the aqueous species Ru(C2H3N3)2(OH)(H2O)3²⁺ (octahedral, doublet, ligand bound by 2 ring N, protonated at ring N ×2; ligand, in any protonation state: 1,2,4-triazole) was studied in ωB97M-V/SMD//B3LYP-D4 with no outer waters, where its lowest Wiberg bond order from Ru to the ligand's ring N equals 0.46, its highest Wiberg bond order from Ru to the ligand's ring N equals 0.49, its WBI(Ru–OH) equals 0.78, its lowest Ru–H2O bond order (Wiberg) equals 0.27 and its highest Wiberg bond index (WBI) between Ru and a coordinated water molecule equals 0.29.